Q: What does r2SCAN+rVV10 give for the reaction O-H* + Ru(EtCp)2 → O-Ru(EtCp)* + EtCpH (Ru(EtCp)2 = bis(ethylcyclopentadienyl)ruthenium) at a full inhibitor layer of (dimethylamino)trimethylsilane (bound by SiMe3(NMe2) + H* → SiC3H9* + C2H7N; 0.7 per nm²) on methylated a-SiO2 (SiOCH model) with 2.8 Si-CH3 and 1.4 OH per nm² (1.45 nm² cell) (remark: one patch of a glass that a learned potential made; the slab may have a lower form)?
A: The transition-state Bader charge of the reacting O atom is -1.44 e, the transition-state Bader charge of the reacting H atom is 0.42 e, the transition-state Bader charge of the reacting Ru atom is 0.81 e and the transition-state Bader charge of the reacting C atom is -0.18 e.

Q: What does HSE06 on r2SCAN geometries give for an In atom (bonded to 5 O; 3.04 Å from the defect) at interstitial H (charge -1; as a hydroxyl; nearest metals Ga at 2.5 Å, Zn at 2.7 Å, In at 3.0 Å, In at 3.2 Å and Zn at 3.6 Å) in InGaZnO4 (amorphous) (remark: such values missed their lab check, which had only other elements; a learned potential made the glass; metals trap two of the electrons, and in HSE06 such forms are almost never as stable as charge +1; includes a lasting rearrangement of the glass)?
A: The ¹¹⁵In NMR quadrupolar coupling parameter C_Q is -375 MHz.

Task: estimate the RPBE-D3//r2SCAN+rVV10 result for ZrCl4 on a Si(100)-(2×1) slab whose dimers each hold one NH2 and one H, with all NH2 on the same side of the row (coverage 0.85 per nm², intact) (remark: not checked against measurements).
Answer: binding energy to the surface (negative if bound) -1.54 eV

Q: What does PBEsol ΔSCF on r2SCAN+rVV10 geometries give for an N atom (bonded to 3 C, and to Hf of the surface) of intact adsorbed NMe3 on hydroxylated monoclinic HfO2(-111), with 2.3 terminal OH and 2.3 bridging OH per nm² (coverage 0.76 per nm²) (remark: not checked against measurements)?
A: The core-level N 1s binding-energy shift (relative to N bonded to 3 C in gaseous NMe3) is 0.01 eV.

Q: What does ωB97M-V//ωB97X-D3(BJ) give for the gas-phase dissociative electron attachment e⁻ + Ni(OAc) → Ni + OAc⁻ (remark: not checked against measurements)?
A: The thermochemical threshold at 0 K is 0.90 eV.